Calculated properties

MgGaAl in Pnma
functional: r2SCAN meta-GGA
shear modulus: 30 GPa
Young's modulus: 77 GPa

Mg-Pd-Au compound Mg<sub>3</sub>Pd<sub>3</sub>Au<sub>2</sub> in Pmmm
functional: r2SCAN meta-GGA
shear modulus: 51 GPa
Young's modulus: 134 GPa

Zr-V-Zn compound ZrVZn in I4/mmm
functional: r2SCAN+rVV10
shear modulus: 42 GPa
Young's modulus: 112 GPa

Na-Au-Zn compound NaAu<sub>2</sub>Zn<sub>3</sub> in P6/mmm
functional: r2SCAN meta-GGA
shear modulus: 25 GPa
Young's modulus: 68 GPa

CaPd2Pt3 in P6/mmm
functional: r2SCAN meta-GGA
shear modulus: 73 GPa
Young's modulus: 191 GPa

calcium silver selenide (CaAg<sub>2</sub>Se<sub>2</sub>) in P-3m1
functional: r2SCAN+rVV10
shear modulus: 25 GPa
Young's modulus: 65 GPa

scandium aluminum oxide (Sc<sub>3</sub>Al<sub>5</sub>O<sub>12</sub>) in Ia-3d
functional: r2SCAN meta-GGA
shear modulus: 112 GPa
Young's modulus: 282 GPa

CaCrLaMoO<sub>6</sub> in Pc
functional: r2SCAN+U
shear modulus: 85 GPa
Young's modulus: 220 GPa

Na-Cd-In compound Na<sub>12</sub>Cd<sub>7</sub>In in R-3
functional: r2SCAN+rVV10
shear modulus: 8 GPa
Young's modulus: 21 GPa

BRh<sub>3</sub>Sb in P6<sub>3</sub>/m
functional: r2SCAN meta-GGA
shear modulus: 65 GPa
Young's modulus: 171 GPa

inverse perovskite Ba<sub>3</sub>OPb in Pm-3m
functional: r2SCAN+rVV10
shear modulus: 29 GPa
Young's modulus: 69 GPa

Zn3TeSe2 in P3m1
functional: r2SCAN+rVV10
shear modulus: 28 GPa
Young's modulus: 73 GPa

La-Au compound La<sub>3</sub>Au<sub>4</sub> in R-3
functional: r2SCAN meta-GGA
shear modulus: 21 GPa
Young's modulus: 57 GPa

barium iron uranium oxide (Ba<sub>2</sub>FeUO<sub>6</sub>) in Fm-3m
functional: r2SCAN+U
shear modulus: 73 GPa
Young's modulus: 188 GPa

titanium vanadium carbide (TiVC<sub>2</sub>) in R-3m
functional: DFT-LDA
shear modulus: 227 GPa
Young's modulus: 550 GPa

ZnSc2Se4 in Fd-3m
functional: r2SCAN+rVV10
shear modulus: 30 GPa
Young's modulus: 78 GPa

zirconium selenide (ZrSe<sub>5</sub>) in Cmcm
functional: r2SCAN+D4
shear modulus: 13 GPa
Young's modulus: 34 GPa

Hf3BTe3 in P21/m
functional: r2SCAN meta-GGA
shear modulus: 42 GPa
Young's modulus: 101 GPa

Pt-Au-Sn compound PtAu<sub>2</sub>Sn<sub>4</sub> in R-3m
functional: r2SCAN+rVV10
shear modulus: 11 GPa
Young's modulus: 30 GPa

sodium cerate in C2/c
functional: r2SCAN meta-GGA
shear modulus: 37 GPa
Young's modulus: 94 GPa

molybdenum manganese phosphide (MoMn<sub>2</sub>P<sub>12</sub>) in C2/c
functional: r2SCAN+rVV10
shear modulus: 133 GPa
Young's modulus: 310 GPa

huntite-type erbium ferroborate in R32
functional: r2SCAN+U
shear modulus: 63 GPa
Young's modulus: 169 GPa

orthorhombic perovskite lanthanum orthochromite
functional: r2SCAN meta-GGA
shear modulus: 98 GPa
Young's modulus: 250 GPa

NiB4 in R-3m
functional: r2SCAN+rVV10
shear modulus: 173 GPa
Young's modulus: 425 GPa

Cd<sub>4</sub>Se<sub>6</sub>Si in Cc
functional: r2SCAN+rVV10
shear modulus: 18 GPa
Young's modulus: 47 GPa

YIn2Te4 in R-3m
functional: r2SCAN+rVV10
shear modulus: 6 GPa
Young's modulus: 17 GPa

thallium scandium nitride (TlSc<sub>3</sub>N<sub>2</sub>) in P6<sub>3</sub>/mmc
functional: r2SCAN meta-GGA
shear modulus: 90 GPa
Young's modulus: 220 GPa

PtSiSb in Pbca
functional: r2SCAN+rVV10
shear modulus: 88 GPa
Young's modulus: 218 GPa

Tl7Bi in I4/mmm
functional: r2SCAN+rVV10
shear modulus: 6 GPa
Young's modulus: 18 GPa

Sr8Bi5I in I-4
functional: r2SCAN meta-GGA
shear modulus: 18 GPa
Young's modulus: 45 GPa

SmRhBi in Pnma
functional: r2SCAN meta-GGA
shear modulus: 33 GPa
Young's modulus: 90 GPa

Mg-Hf-Ir compound MgHfIr<sub>2</sub> in Fm-3m
functional: r2SCAN meta-GGA
shear modulus: 108 GPa
Young's modulus: 276 GPa